DFT results

Crystal  Space group  Functional  Volumetric mass density [g/cm³]
MoPoCl2  Cm, #8  r2SCAN+U+rVV10  5.51